First-principles data

formula, symmetry, system, theory, result
InZr₃N₂, P6₃/mmc, under an applied pressure of 4 GPa, TM, DOS near EF (about ±0.4 eV) 0.477 states/eV per atom
Al₃Ni₃Ru₂Si₂, Amm2, biaxially strained by +1% in the (001) plane, HSE06 hybrid DFT, DOS near EF (about ±0.2 eV) 0.188 states/eV per atom; strain energy Es 3.014 meV atom⁻¹; average of the two in-plane principal stresses (tension taken as positive) 3.970 GPa